{"compound": "Cs2NH5(010)", "space_group": "Cm", "system": "10.9 Å film", "method": "r2SCAN", "E_vac − E_VBM [eV]": 3.2}
{"compound": "CuInTe2(100)", "space_group": "Pmn2_1", "system": "8.8 Å film", "method": "r²SCAN+SOC", "remark": "doubtful: it includes the strain energy of another functional's geometry", "specific surface energy [J m⁻²]": 0.3}
{"compound": "B2 RuAl", "method": "HSEsol", "remark": "doubtful", "average DOS within approximately ±0.4 eV of the Fermi level [states/eV per atom]": 0.599}
{"compound": "orthorhombic AgInS2(100)", "system": "10.5 Å film", "method": "vdW-DF2", "E_vac − E_VBM [eV]": 6.0}
{"compound": "RbKBa4Bi2O10", "space_group": "C2/m", "method": "PBEsol", "bulk modulus B [GPa]": 75}
{"compound": "ScZr2Fe", "system": "thin film exposing the (001) face, about 8 Å thick (on the ordered crystal's own axes), with Co for the outermost Fe", "method": "r2SCAN", "net magnetization [μ_B/atom]": 0.2}
{"compound": "Hf2Sn2S3Se5", "space_group": "P3m1", "system": "Br_{Se} (site 3 of 5), 1 in 15", "method": "HSE06+D3(BJ)", "remark": "doubtful", "calculated width of the largest electronic gap close to E_F [eV]": 0.856, "net μ_spin per cell [μ_B]": 0.500, "highest spin moment of any atom [μ_B]": 0.109}
{"compound": "ScTi3(001)", "space_group": "Pmmn", "system": "20.9 Å film", "method": "HISS", "calculated bandgap energy [eV]": 0.0}
{"compound": "HfGe4SiN8", "space_group": "R3m", "system": "Va_{Ge} (q = 0) (6-fold site), 28-atom cell", "method": "HSE06", "remark": "doubtful: the moment doesn't fit the electron count, so bands are partly filled on this k-mesh", "calculated width of the largest electronic gap close to E_F [eV]": 0.531, "calculated HOMO-LUMO gap [eV]": 0.000, "net μ_spin per cell [μ_B]": 1.75, "highest spin moment of any atom [μ_B]": 0.577}
{"compound": "Zr2InN", "space_group": "P63/mmc", "system": "W substituting for Zr, 6.25% W", "method": "r2SCAN", "lattice constant a [angstrom]": 3.266, "c-axis length [angstrom]": 14.90, "average distance from the dopant site to its 3 nearest neighbors [angstrom]": 2.217, "change in cell volume per atom [%]": -1.562}
{"compound": "InGa2P2Sb", "space_group": "Imm2", "method": "PBEsol", "Debye temperature Θ_D from the average sound velocity [K]": 298.4}
{"compound": "PtPd4Bi", "system": "thin film exposing the (010) face, about 8 Å thick (on the ordered crystal's own axes), with Au for the outermost Pd", "method": "WC", "average DOS within approximately ±0.2 eV of the Fermi level [states/eV per atom]": 0.589}